Computed values

okayamalite (Ca2SiB2O7), V_B, in the growth that favours it most / r²SCAN with HSE06 band edges (remark: further charges may be stable) / formation energy for EF in the middle of the band gap: 1.68 eV
La2Cu2O2TeS (P4mm), N on S's site, in the growth that favours it most / r²SCAN with HSE06 band edges (remark: further charges may be stable) / formation energy for EF in the middle of the band gap: 3.08 eV